| Formula | Case | Method | Remark | Energy of the final state with respect to the neutral site plus free HCl [eV] |
|---|---|---|---|---|
| normal Si-N bond near the interface of a nitrided SiO₂ layer on the polar faces of 4H-SiC | 0.3 Å into the amorphous SiO2 from interface 1, the Si face, (0001), of 4H-SiC against nitrided SiO2, total charge 0, reaction: among the atoms of Si-N + HCl, a step that breaks Si-C and Cl-H and forms Si-Cl, Si-C and N-H | HISS | one path at one site in one model; not checked against measurements | 0.44 |